Simulation summary

formula & symmetry & theory & result \\
\hline
BaP$_3$ & C2/m & r²SCAN+rVV10 & stiffness coefficient c$_{11}$ 81.9 GPa; stiffness coefficient c$_{12}$ 33.8 GPa; stiffness coefficient c$_{13}$ 27.7 GPa; stiffness coefficient c$_{22}$ 82.0 GPa; stiffness coefficient c$_{23}$ 35.0 GPa; stiffness coefficient c$_{33}$ 83.5 GPa \\
Mg$_2$Rh$_4$InGe & P4/mmm & r2SCAN meta-GGA & stiffness coefficient c$_{11}$ 288 GPa; stiffness coefficient c$_{12}$ 97.4 GPa; stiffness coefficient c$_{13}$ 118 GPa; stiffness coefficient c$_{33}$ 266 GPa; stiffness coefficient c$_{44}$ 93.6 GPa; stiffness coefficient c$_{66}$ 79.9 GPa \\
LuAl3C3 & P63/mmc & r2SCAN meta-GGA & stiffness coefficient c$_{11}$ 386 GPa; stiffness coefficient c$_{12}$ 91.2 GPa; stiffness coefficient c$_{13}$ 67.7 GPa; stiffness coefficient c$_{33}$ 337 GPa; stiffness coefficient c$_{44}$ 161 GPa \\
Y$_3$Sc$_4$Rh$_4$ & Immm & r2SCAN meta-GGA & stiffness coefficient c$_{11}$ 109 GPa; stiffness coefficient c$_{12}$ 86.9 GPa; stiffness coefficient c$_{13}$ 80.2 GPa; stiffness coefficient c$_{22}$ 118 GPa; stiffness coefficient c$_{23}$ 69.3 GPa; stiffness coefficient c$_{33}$ 146 GPa \\
NiMn2O8 & P-3 & r²SCAN+U+rVV10 & stiffness coefficient c$_{15}$ 0.9 GPa \\
C15H8BrNS2 & P-1 & r²SCAN+rVV10 & stiffness coefficient c$_{11}$ 17.8 GPa; stiffness coefficient c$_{12}$ 7.2 GPa; stiffness coefficient c$_{13}$ 11.7 GPa; stiffness coefficient c$_{22}$ 17.0 GPa; stiffness coefficient c$_{23}$ 2.8 GPa; stiffness coefficient c$_{33}$ 38.8 GPa \\
U$_2$RuC$_2$ & I4/mmm & r2SCAN meta-GGA & stiffness coefficient c$_{11}$ 247 GPa; stiffness coefficient c$_{12}$ 177 GPa; stiffness coefficient c$_{13}$ 102 GPa; stiffness coefficient c$_{33}$ 385 GPa; stiffness coefficient c$_{44}$ 27.2 GPa; stiffness coefficient c$_{66}$ 85.7 GPa \\
C$_{18}$H$_{12}$Lu$_2$O$_{14}$ & P$\bar{1}$ & r²SCAN+rVV10 & stiffness coefficient c$_{24}$ 6.8 GPa; stiffness coefficient c$_{25}$ -9.4 GPa; stiffness coefficient c$_{26}$ -8.1 GPa; stiffness coefficient c$_{34}$ 23.1 GPa; stiffness coefficient c$_{35}$ -13.4 GPa; stiffness coefficient c$_{36}$ 8.5 GPa \\
Sr$_4$O$_3$F$_2$ & C2/m & r2SCAN meta-GGA & stiffness coefficient c$_{11}$ 113 GPa; stiffness coefficient c$_{12}$ 40.3 GPa; stiffness coefficient c$_{13}$ 48.7 GPa; stiffness coefficient c$_{22}$ 138 GPa; stiffness coefficient c$_{23}$ 36.4 GPa; stiffness coefficient c$_{33}$ 114 GPa \\
CaMg$_4$S$_5$ & C2/m & r2SCAN meta-GGA & stiffness coefficient c$_{46}$ 0.5 GPa \\
Sc$_3$PSe$_2$ & Immm & r2SCAN meta-GGA & stiffness coefficient c$_{44}$ 47.4 GPa; stiffness coefficient c$_{55}$ 79.3 GPa; stiffness coefficient c$_{66}$ 44.7 GPa \\
Ti$_4$Cu$_3$Zn$_2$ & C2/m & r2SCAN meta-GGA & stiffness coefficient c$_{46}$ -6.3 GPa \\